GeSb2Te4 [No. 160], chlorine at the tellurium position (next to 6 Sb), 1 of 28 replaced; r²SCAN+rVV10; substitution energy -0.48 eV
delafossite LaCuO2, europium at the lanthanum position, 1 of 8 replaced; DFT-r2SCAN; substitution energy 1.33 eV
LaNiCuGa [No. 160], gold at the nickel position, 1 of 8 replaced; DFT-HSE06; substitution energy -0.25 eV
AgAlSTe [I212121], Br substituting for Te, 1 in 8; r²SCAN-L (remark: doubtful: it includes the strain energy of another functional's geometry); substitution energy 0.76 eV